Calculated properties

1. Rh<sub>2</sub>Ga<sub>5</sub> (space group C2/c): r²SCAN elastic constant C<sub>11</sub> 193 GPa, elastic constant C<sub>12</sub> 58.0 GPa, elastic constant C<sub>13</sub> 93.8 GPa, elastic constant C<sub>22</sub> 207 GPa, elastic constant C<sub>23</sub> 81.1 GPa, elastic constant C<sub>33</sub> 183 GPa